DFT results

At the r2SCAN+rVV10 level, a single Au adatom at an A step (with a square microfacet) of Co(0001) (remark: this method missed its lab check on barriers) shows an upper-terrace diffusion barrier (hopping) of 0.106 eV, an energy barrier for hops parallel to the step, at its lower edge of 0.287 eV, a barrier for adatom descent by rolling over the step edge, from the upper-edge site of 0.487 eV, an ESB for a descending hop (descent transition state relative to terrace transition state) of 0.319 eV, a step-down diffusion barrier via atomic exchange, relative to the upper-edge site of 0.278 eV and a saddle-point energy for step descent by exchange relative to the terrace-diffusion saddle point of 0.110 eV.